DFT results

PET-OMAD-S (machine-learned potential) gives LaLuRh5B4 (Fmm2, orthorhombic) a polycrystalline shear wave velocity of 2.705 km s⁻¹ and a ΘD (elastic) of 379.3 K.
PET-OMat-S (machine-learned potential) predicts that YSc3Sb3Te (Amm2, orthorhombic) has a polycrystalline shear wave velocity of 2.423 km s⁻¹ and a ΘD (elastic) of 269.0 K.
MACE-MPA-0 (machine-learned potential) predicts that Fe6AlGa2B6 (C2/m, monoclinic) has a polycrystalline shear wave velocity of 4.118 km s⁻¹ and a ΘD (elastic) of 657.0 K.
SevenNet-l3i5 (machine-learned potential) predicts that V6Cr4MoIn (Immm, orthorhombic) has a polycrystalline shear wave velocity of 2.692 km s⁻¹ and a ΘD (elastic) of 377.6 K.